α-caesium lead iodide, at 2 GPa by DFT-PBE => lattice constant a 6.181 Å, density 5.070 g/cm³, mean distance to the nearest neighbour 3.346 Å, shortest distance from I to its first shell of neighbours 3.090 Å, longest distance from I to its first shell of neighbours 3.090 Å, change in volume -9.869 % [observed: CsPbI3 (cubic perovskite, Pm-3m) at ambient pressure: a = 6.289 Å]
Al4Br7 (R-3m, rhombohedral) by PET-MAD-S 1.6 (machine-learned potential) => energy of formation -0.86 eV per atom
CdLaLiP2 (Pmmm, orthorhombic), at 5 GPa by DFT-PBE (remark: doubtful) => density of states within about 0.2 eV of the Fermi level 0.212 states/eV per atom
ordered In0.5Ga0.5S (P-6m2, hexagonal) by optB88-vdW => mean electron mass 0.14 electron masses
α-tantalum hemicarbide by DFT-r2SCAN (remark: without LO-TO splitting) => top optical phonon 652 cm⁻¹
La2PbS4 (I-42d, tetragonal) by DFT-PBE => calculated smallest direct gap 2.264 eV
ordered W0.5Mo0.5 (Cmmm, orthorhombic), -1% biaxial strain in the (100) plane by EAM (force field) => energy relative to the unstrained cell 5.405 meV/atom, mean in-plane stress, positive in tension -5.470 GPa
HfNbSe4 (P2/m, monoclinic), at 1 GPa by r2SCAN+rVV10 => density of states within about 0.2 eV of the Fermi level 0.399 states/eV per atom
AlBNP (P3m1, trigonal) by r2SCAN+D3(BJ)-ATM => bulk modulus 179 GPa
ordered Sc0.5Al0.5N (P4/mmm, tetragonal), -1.6% biaxial strain in the (110) plane by DFT-PBE => lowest optical phonon at the zone centre (negative if imaginary) 79.13 cm⁻¹
ordered In0.5Ga0.5Se (P63mc, hexagonal) by r2SCAN+rVV10 => lowest optical phonon at the zone centre (negative if imaginary) 17.67 cm⁻¹
InLi (Fd-3m, cubic) by DFT-PBE => energy of formation -0.28 eV per atom
Sc3In2N5 (C2/m) by PET-OMAD-S (machine-learned potential) => lowest optical phonon at the zone centre (negative if imaginary) 147.4 cm⁻¹
BeHgZn2Te4 (C2), +2.4% biaxial strain in the (001) plane, other dimensions held by PBE+D3(BJ) => calculated smallest direct gap 0.817 eV
In2AlAs3 (P3m1) by PBE0 => calculated smallest direct gap 1.366 eV
β-silicon nitride, +1.5% biaxial strain in the (0001) plane by DFT-PBE => lattice constant a 7.778 Å, lattice constant c 2.910 Å, density 3.056 g/cm³, mean distance to the nearest neighbour 1.757 Å, shortest distance from Si to its first shell of neighbours 1.755 Å, longest distance from Si to its first shell of neighbours 1.767 Å [observed: unstrained Si3N4 (P63/m): density 3.2 g/cm³ (ceramic, hot-pressed, >95% Si3N4); unstrained Si3N4 (β, hexagonal, P63/m): a = 7.604, c = 2.908 Å]
vanadium monosulfide (P-6m2, hexagonal) by DFT-r2SCAN => energy of formation -1.01 eV per atom [observed: VS (phase not stated): formation enthalpy -45 kcal/mol (298 K)]
CaCl6Pb2 (I4/mmm, tetragonal) by DFT-r2SCAN (remark: doubtful: it includes the strain energy of another functional's geometry) => energy of formation -1.66 eV per atom
InAl2As2Sb (Imm2), -3% uniaxial strain along [001] by DFT-HSE06 => calculated band gap 1.18 eV
Eu2ZnB6O12 (R-3) by PBE+U => energy of formation -2.88 eV per atom
aluminium tantalate (Cmc21, orthorhombic), at 5 GPa by DFT-PBEsol => calculated smallest direct gap 3.079 eV
ZrW2Mo (P2/m) by EAM (force field) => bulk modulus 231 GPa
silver gallium oxide (R-3m, rhombohedral), on the lattice of AgInO2 by PET-MAD-S 1.6 (machine-learned potential) => elastic constant C44 25.04 GPa, Poisson's ratio (Hill average) 0.378
MgHg2Se3 (Immm) by DFT-r2SCAN => density of states within about 0.2 eV of the Fermi level 0.286 states/eV per atom